First-principles data

Q: What does RPA@r2SCAN give for ScRhNiCd (F-43m)?
A: The ΔE_f is -0.5 eV/atom.

Q: What does r²SCAN give for Ca2Mn2Ge2C (C2/m) (remark: doubtful: the run may have ended in a false, metastable or unconverged electronic or spin state)?
A: The ΔE_f is -0.4 eV/atom.

Q: What does r2SCAN+SOC give for Cd3HgZn2Te6 (Cm)?
A: The ΔE_f is -0.5 eV/atom.

Q: What does r2SCAN+rVV10 give for LiAuMoSe4 (I-4)?
A: The ΔE_f is -0.4 eV/atom.

Task: estimate the GGA-PBEsol result for NaCO3 (R-3c).
Answer: ΔE_f -1.4 eV/atom

Task: estimate the optB88-vdW result for InB3SbAs3 (Pm) (remark: doubtful: it includes the strain energy of another functional's geometry).
Answer: ΔE_f 0.3 eV/atom

Q: What does PET-MAD-S 1.6 (machine-learned potential) give for Ti2CSi (Pmc2_1)?
A: The ΔE_f is -0.5 eV/atom.

Task: estimate the optB88-vdW result for Ca2CuNiIn4 (Amm2) (remark: doubtful: it includes the strain energy of another functional's geometry).
Answer: ΔE_f -0.4 eV/atom

Q: What does DFT-LDA give for RuPt2AgAl2 (P-4m2) (remark: doubtful: it includes the strain energy of another functional's geometry)?
A: The ΔE_f is -0.1 eV/atom.

Q: What does r²SCAN give for NbMnIrNi (Pmmm)?
A: The ΔE_f is -0.4 eV/atom.

Task: estimate the HSE result for LaLu2Y3Bi6 (C2/m).
Answer: ΔE_f -1.1 eV/atom

Q: What does MS-B86bl give for chalcopyrite BeSiP2?
A: The ΔE_f is -0.4 eV/atom.

Q: What does r2SCAN+SOC give for Mg2AgAl (P6_3/mmc) (remark: doubtful: it includes the strain energy of another functional's geometry)?
A: The ΔE_f is -0.1 eV/atom.

Q: What does DFT-LDA give for Sc6Zn2AlIn3 (I4mm) (remark: doubtful: it includes the strain energy of another functional's geometry)?
A: The ΔE_f is -0.5 eV/atom.

Task: estimate the DFT-LDA result for NbCdI4 (C2/m).
Answer: ΔE_f -0.8 eV/atom

Q: What does MACE-MPA-0 (machine-learned potential) give for Ta4GaSi (I422)?
A: The ΔE_f is -0.4 eV/atom.

Q: What does HSE06+D3(BJ) give for Al2S2Te (C2/m)?
A: The ΔE_f is -1.0 eV/atom.

Task: estimate the r²SCAN result for Ge6SiC (Pm) (remark: doubtful: it includes the strain energy of another functional's geometry).
Answer: ΔE_f 0.3 eV/atom

Q: What does revTPSS give for SrCaNI (R-3m)?
A: The ΔE_f is -1.2 eV/atom.

Task: estimate the GGA-PBEsol result for NbSi3CGe3 (Pmm2).
Answer: ΔE_f 0.3 eV/atom

Q: What does HSE give for Na4ZnP2 (R-3m)?
A: The ΔE_f is -0.4 eV/atom.

Task: estimate the PET-OMat-S (machine-learned potential) result for CuZn2AlSe4 (I-42m).
Answer: ΔE_f -0.7 eV/atom

Task: estimate the rev-vdW-DF2 result for Ta2AuZn (Cmm2) (remark: doubtful: it includes the strain energy of another functional's geometry).
Answer: ΔE_f -0.1 eV/atom

Q: What does GGA-PBEsol give for SrAu2InSn (Imm2)?
A: The ΔE_f is -0.5 eV/atom.